formula & case & functional & density of states within about 0.4 eV of the Fermi energy [states/eV per atom] \\
\hline
1T-titanium(IV) sulfide & Al on the Ti site (Al$_{\mathrm{Ti}}$), site fraction 1/9 & PBE+D3(BJ) & 0.188 \\